Compound  Symmetry  Case  Method  Remark  Result
GdCu6O8Cl  Fm-3m  -  r²SCAN  -  mean Li half-cell voltage on discharge to 1.5 V 2.30 V; capacity for lithium uptake on discharge to 1.5 V 535 mAh/g; ΔV/V_0 after Li uptake to a lower cutoff of 1.5 V 52 %; theoretical Cu redox share of the capacity, assuming full reduction 100 %
lithium manganese oxide Li5Mn4O10  P1  metal: Li, role: cathode, start: crystal  r2SCAN+U  the crystal is unstable  mean Li half-cell voltage on discharge to 1.5 V 2.30 V